Computed values

We ran r2SCAN+rVV10 on Hf2RuSi2 (space group Immm) and found that its ΔH$_f$ is -0.9 eV per atom.
We ran rigid-ion Morse (force field) on strontium scandate (SrSc$_2$O$_4$) (space group #40) ((010)-plane biaxial strain: -0.5%) and found that its E(ε) − E(0) is 0.224 meV per atom and its average in-plane stress (σ$_{xx}$ + σ$_{yy}$)/2 (tensile > 0) is -0.395 GPa.